Simulation summary

uncovered TiN(100) vs. amorphous Si3N4 functionalized with NH2 at 4.3/nm² and NH at 4.3/nm², initial uptake of RuO4 after the inhibitor trichloro(propyl)silane (100 Pa; a full layer wherever it stays), precursor pressure of 10 Pa | transition-state theory on optB88-vdW//r²SCAN+rVV10 (no better than guessing on published processes) (remark: r2SCAN+rVV10 missed its lab check on sticking probabilities; first steps on ideal surfaces, not a film's selectivity; one patch of a glass that a learned potential made; the slab has a lower form; this approach missed its lab check on selectivity; uptake on Si3N4 may be too low; uptake on TiN(100) may be too high) | log10 of the uptake rate on TiN(100) over that on Si3N4 at 150 °C 11.1 | log10 of the uptake rate on TiN(100) over that on Si3N4 at 250 °C 9.7